Calculated properties

According to SOGGA11-X, Al$_4$PAs$_3$ (Pmm2) (ε = -4.5% along [001], all other strain components zero) has a calculated energy gap of 3.50 eV.
At the PBEsol level, TaPtGa (P63/mmc) (remark: without LO-TO splitting) shows a highest Γ-point phonon frequency of 237 cm-1.
According to TM, TlHSiF$_6$ (P1) has a calculated E$_g$ (direct) of 5.752 eV.
According to LDA, Pb$_2$CdSnS$_4$ (R$\bar{3}$m) (remark: without LO-TO splitting) has a highest Γ-point phonon frequency of 245 cm-1.